Simulation summary

| crystal | system | theory | remark | hole SBH at the interface on the head side of the polarization vector [eV] |
|---|---|---|---|---|
| a shorted capacitor of polar (Pca21) HfO2 (001) between N-ended VN(111) electrodes | 8 cation planes thick, rock-salt VN strained to fit the film, abrupt single-domain model, polarization counted from cubic fluorite | HSE06 band edges on the r2SCAN+rVV10 line-up | this method missed its lab check; an electrode reconstructed | 1.40 |
| a shorted capacitor of polar (Pca21) Hf0.5Zr0.5O2 (001) between Co-ended CoSi2(001) electrodes | 8 cation planes thick, ordered alloy, fluorite-type CoSi2 strained to fit the film, abrupt single-domain model, polarization counted from cubic fluorite | HSE06 band edges on the r2SCAN+rVV10 line-up | this method missed its lab check; the electrode is strained by up to 5.1% | 2.34 |